Simulation summary

monoclinic ZrO2 (space group P21/c), Al on Zr's site next to Ge on Zr's site, charge 0, spin 1/2, about C1 symmetry, nucleus: O with 4 Zr at 2.13 to 2.29 Å, 2.83 Å from the atom with the most spin
functional: DD-PBE0 on HSE06 geometries
remark: a lower, rearranged state exists
isotropic ¹⁷O hyperfine coupling a: -3.26 MHz
axial ¹⁷O hyperfine coupling b (A∥ = a + 2b): -2.89 MHz
quadrupole coupling eQVzz/h of ¹⁷O: 0.65 MHz
net spin on the atom (in its Voronoi cell): 0.014 electrons

o-hafnium oxide (space group Pca21), pair made of substitutional silicon on the hafnium site and substitutional aluminum on the hafnium site (SiHf–AlHf), charge 0, spin 1/2, about C1 symmetry, nucleus: O with 1 Al at 1.89 Å and 2 Hf at 2.07 to 2.20 Å, 2.38 Å from the atom with the most spin
functional: DFT-HSE06
remark: a lower, rearranged state exists; the electron may be partly the host's own
isotropic ¹⁷O hyperfine coupling a: -32.8 MHz
axial ¹⁷O hyperfine coupling b (A∥ = a + 2b): -27.4 MHz
quadrupole coupling eQVzz/h of ¹⁷O: -1.22 MHz
field-gradient asymmetry η: 0.19
net spin on the atom (in its Voronoi cell): 0.161 electrons
net s spin on the atom (in its PAW sphere): 0.005 electrons

HfZrO4 (space group Pc), Si on Hf's site next to Sr on Hf's site, polar orthorhombic phase, Hf and Zr in alternate (001) planes, charge -1, spin 1/2, about C1 symmetry, nucleus: O with 2 Hf at 2.07 to 2.12 Å and 1 Zr at 2.15 Å, 2.56 Å from the atom with the most spin
functional: PBEsol on HSE06 geometries
remark: this charge is never the stable one
isotropic ¹⁷O hyperfine coupling a: -6.71 MHz
axial ¹⁷O hyperfine coupling b (A∥ = a + 2b): -11.4 MHz
quadrupole coupling eQVzz/h of ¹⁷O: 1.13 MHz
net spin on the atom (in its Voronoi cell): 0.072 electrons

alpha-Al2O3 (space group R-3c), Cr on Al's site, charge +2, spin 1/2, about C1 symmetry, nucleus: O with 3 Al at 1.88 to 2.02 Å and 1 Cr at 1.94 Å, 1.94 Å from the atom with the most spin
functional: PBEsol on HSE06 geometries
isotropic ¹⁷O hyperfine coupling a: 1.09 MHz
axial ¹⁷O hyperfine coupling b (A∥ = a + 2b): 2.01 MHz
quadrupole coupling eQVzz/h of ¹⁷O: -2.98 MHz
net spin on the atom (in its Voronoi cell): 0.001 electrons

beta-gallium oxide (space group C2/m), pair made of substitutional iron on the gallium site and substitutional beryllium on the gallium site (FeGa–BeGa), charge -1, spin 5/2, on the Ga site with 4 O at a mean 1.84 Å and the Ga site with 6 O at a mean 2.00 Å, about C1 symmetry, nucleus: O with 3 Ga at 1.87 to 2.08 Å and 1 Fe at 2.13 Å, 2.13 Å from the atom with the most spin
functional: PBEsol on HSE06 geometries
isotropic ¹⁷O hyperfine coupling a: -10.0 MHz
axial ¹⁷O hyperfine coupling b (A∥ = a + 2b): -2.59 MHz
quadrupole coupling eQVzz/h of ¹⁷O: -2.92 MHz
net spin on the atom (in its Voronoi cell): 0.083 electrons

B1 magnesium oxide, pair made of substitutional titanium on the magnesium site and substitutional boron on the magnesium site (TiMg–BMg), charge -1, spin 1, about Cs symmetry, nucleus: O with 4 Mg at 1.89 to 2.09 Å and 1 Ti at 2.08 Å, 2.08 Å from the atom with the most spin
functional: r2SCAN on HSE06 geometries
remark: in a test radical the isotropic part was over 25% off the all-electron value
isotropic ¹⁷O hyperfine coupling a: 9.86 MHz
axial ¹⁷O hyperfine coupling b (A∥ = a + 2b): 1.23 MHz